When a S dopant on a vanadium site in orthorhombic V<sub>2</sub>Bi<sub>24</sub>O<sub>41</sub> [P222, #16] is calculated with the study of a defect (r2SCAN, against HSE06's band edges), the defect formation energy at mid-gap under the most favorable growth conditions is -0.34 eV.

We ran the study of a defect (r2SCAN, against HSE06's band edges) on interstitial P in Cu4Sn7S16 [R3m] and found that its defect formation energy at mid-gap under the most favorable growth conditions is 2.56 eV and its formation energy of the interstitial with the Fermi level at midgap, referenced to the pure element is 2.45 eV.

When an O interstitial defect in triclinic Sb<sub>16</sub>Se<sub>21</sub>S<sub>3</sub> [P-1, #2] is calculated with the study of a defect (r2SCAN+rVV10, against HSE06's band edges), the defect formation energy at mid-gap under the most favorable growth conditions is 0.78 eV and the formation energy of the interstitial with the Fermi level at midgap, referenced to the pure element is -1.22 eV.

We ran the study of a defect (r2SCAN, against HSE06's band edges, with one trapped carrier's self-interaction removed) on a Na dopant on a Zn site in zinc silicate phase IV and found that its defect formation energy at mid-gap under the most favorable growth conditions is 1.24 eV.

When a vanadium dopant on an In site in orthorhombic In<sub>2</sub>BaSe<sub>4</sub> [Fddd, #70] is calculated with the study of a defect (r2SCAN+rVV10, against HSE06's band edges), the defect formation energy at mid-gap under the most favorable growth conditions is 0.63 eV.

We ran the study of a defect (r2SCAN+rVV10, against HSE06's band edges) on a Ca dopant on a Sb site in monoclinic BiSb<sub>7</sub>Te<sub>12</sub> [C2/m, #12] and found that its defect formation energy at mid-gap under the most favorable growth conditions is 0.13 eV.

When interstitial Fe in hexagonal La2O3 [P-3m1] is calculated with the study of a defect (r2SCAN, against HSE06's band edges), the defect formation energy at mid-gap under the most favorable growth conditions is 2.92 eV and the formation energy of the interstitial with the Fermi level at midgap, referenced to the pure element is 2.92 eV.

We ran the study of a defect (r2SCAN+rVV10, against HSE06's band edges) on a Cu interstitial defect in triclinic In<sub>2</sub>TeS<sub>5</sub> [P1, #1] and found that its defect formation energy at mid-gap under the most favorable growth conditions is 0.20 eV and its formation energy of the interstitial with the Fermi level at midgap, referenced to the pure element is -0.61 eV.

When interstitial C in WSe2 [P63/mmc] is calculated with the study of a defect (r2SCAN+rVV10, against HSE06's band edges), the defect formation energy at mid-gap under the most favorable growth conditions is 3.50 eV and the formation energy of the interstitial with the Fermi level at midgap, referenced to the pure element is 3.50 eV.

When an O interstitial defect in tetragonal GaInCuAgTe<sub>4</sub> [I-4, #82] is calculated with the study of a defect (r2SCAN+rVV10, against HSE06's band edges), the defect formation energy at mid-gap under the most favorable growth conditions is 2.06 eV and the formation energy of the interstitial with the Fermi level at midgap, referenced to the pure element is -0.77 eV.

When a Be interstitial defect in ferroelectric barium monoaluminate is calculated with the study of a defect (r2SCAN, against HSE06's band edges), the defect formation energy at mid-gap under the most favorable growth conditions is -0.98 eV and the formation energy of the interstitial with the Fermi level at midgap, referenced to the pure element is -1.33 eV.

When a H interstitial defect in tetragonal ZnCu<sub>2</sub>GeTe<sub>4</sub> [I-4, #82] is calculated with the study of a defect (r2SCAN, against HSE06's band edges), the defect formation energy at mid-gap under the most favorable growth conditions is 1.73 eV.

When a Mg interstitial defect in monoclinic Ca<sub>3</sub>Si<sub>2</sub>O<sub>7</sub> (tricalcium disilicate) [P2<sub>1</sub>/c, #14] is calculated with the study of a defect (r2SCAN, against HSE06's band edges), the defect formation energy at mid-gap under the most favorable growth conditions is 1.00 eV and the formation energy of the interstitial with the Fermi level at midgap, referenced to the pure element is -0.41 eV.

When a B dopant on a Si site in forsterite (magnesium orthosilicate) [Pnma, #62] is calculated with the study of a defect (r2SCAN, against HSE06's band edges, with one trapped carrier's self-interaction removed), the defect formation energy at mid-gap under the most favorable growth conditions is 0.45 eV.

We ran the study of a defect (r2SCAN, against HSE06's band edges, with one trapped carrier's self-interaction removed) on interstitial F in β-Y2Si2O7 [C2/m] and found that its defect formation energy at mid-gap under the most favorable growth conditions is 0.40 eV and its fluorine interstitial defect formation energy relative to the pure element, with the Fermi level at midgap is -2.85 eV.

When a Na interstitial defect in tetragonal GeSi<sub>3</sub> [P-4m2, #115] is calculated with the study of a defect (r2SCAN, against HSE06's band edges), the defect formation energy at mid-gap under the most favorable growth conditions is 1.69 eV and the formation energy of the interstitial with the Fermi level at midgap, referenced to the pure element is 1.26 eV.

When a Ca dopant on a Sc site in rhombohedral InScSe<sub>2</sub> [R-3m, #166] is calculated with the study of a defect (r2SCAN+rVV10, against HSE06's band edges), the defect formation energy at mid-gap under the most favorable growth conditions is 0.01 eV.

We ran the study of a defect (r2SCAN+rVV10, against HSE06's band edges) on Co on Ga's site in AgGaTeS [Cc] and found that its defect formation energy at mid-gap under the most favorable growth conditions is 0.50 eV.

We ran the study of a defect (r2SCAN, against HSE06's band edges) on an As interstitial defect in monoclinic ZrSi<sub>2</sub>O<sub>6</sub> [C2/c, #15] and found that its defect formation energy at mid-gap under the most favorable growth conditions is 3.75 eV and its formation energy of the interstitial with the Fermi level at midgap, referenced to the pure element is 3.75 eV.

When Zr on Bi's site in BiCoC3O3 [I41/amd] is calculated with the study of a defect (r2SCAN+rVV10, against HSE06's band edges), the defect formation energy at mid-gap under the most favorable growth conditions is 6.48 eV.

We ran the study of a defect (r2SCAN+rVV10, against HSE06's band edges) on a Li dopant on a Zn site in tetragonal Zn<sub>2</sub>TeSe [P-4m2, #115] and found that its defect formation energy at mid-gap under the most favorable growth conditions is 0.05 eV.

We ran the study of a defect (r2SCAN, against HSE06's band edges) on a Ga dopant on a Si site in monoclinic Cu<sub>2</sub>SiS<sub>3</sub> and found that its defect formation energy at mid-gap under the most favorable growth conditions is -0.02 eV.

When interstitial F in Ag2In2Te3Se [C2] is calculated with the study of a defect (r2SCAN+rVV10, against HSE06's band edges), the defect formation energy at mid-gap under the most favorable growth conditions is 0.62 eV and the formation energy of the interstitial with the Fermi level at midgap, referenced to the pure element is -2.76 eV.

We ran the study of a defect (r2SCAN, against HSE06's band edges) on a Zn interstitial defect in orthorhombic perovskite lanthanum gallate and found that its defect formation energy at mid-gap under the most favorable growth conditions is 4.18 eV and its formation energy of the interstitial with the Fermi level at midgap, referenced to the pure element is 4.18 eV.

When As on Se's site in HgZn3Se4 [Pmn21] is calculated with the study of a defect (r2SCAN+rVV10, against HSE06's band edges, with one trapped carrier's self-interaction removed), the defect formation energy at mid-gap under the most favorable growth conditions is 1.12 eV.

When interstitial O in stannite Cu2ZnSiTe4 [I-42m] is calculated with the study of a defect (r2SCAN+rVV10, against HSE06's band edges), the defect formation energy at mid-gap under the most favorable growth conditions is 3.40 eV and the formation energy of the interstitial with the Fermi level at midgap, referenced to the pure element is -1.18 eV.

We ran the study of a defect (r2SCAN, against HSE06's band edges) on a H interstitial defect in trigonal BaLi<sub>2</sub>Se<sub>2</sub> [P-3m1, #164] and found that its defect formation energy at mid-gap under the most favorable growth conditions is 1.82 eV.

We ran the study of a defect (r2SCAN, against HSE06's band edges) on a P dopant on a S site in orthorhombic Hg<sub>2</sub>AgBS<sub>4</sub> [Pmn2<sub>1</sub>, #31] and found that its defect formation energy at mid-gap under the most favorable growth conditions is 1.18 eV and its mid-gap defect formation energy minimised over sites and allowed chemical potentials is 1.18 eV.

We ran the study of a defect (r2SCAN+rVV10, against HSE06's band edges) on interstitial Cd in Bi4Te3Se3 [R3m] and found that its defect formation energy at mid-gap under the most favorable growth conditions is 0.28 eV and its formation energy of the interstitial with the Fermi level at midgap, referenced to the pure element is -0.44 eV.

We ran the study of a defect (r2SCAN+rVV10, against HSE06's band edges, with one trapped carrier's self-interaction removed) on a H interstitial defect in monoclinic Ag<sub>2</sub>TlNa<sub>3</sub>O<sub>6</sub> [C2/m, #12] and found that its defect formation energy at mid-gap under the most favorable growth conditions is 0.35 eV.

We ran the study of a defect (r2SCAN+rVV10, against HSE06's band edges) on a Mg dopant on a Sb site in rhombohedral Sb<sub>2</sub>Se<sub>2</sub>S [R-3m, #166] and found that its defect formation energy at mid-gap under the most favorable growth conditions is -0.12 eV.

When an In dopant on a Sn site in orthorhombic SnAl<sub>4</sub>O<sub>7</sub> [Pmn2<sub>1</sub>, #31] is calculated with the study of a defect (r2SCAN, against HSE06's band edges), the defect formation energy at mid-gap under the most favorable growth conditions is 1.14 eV.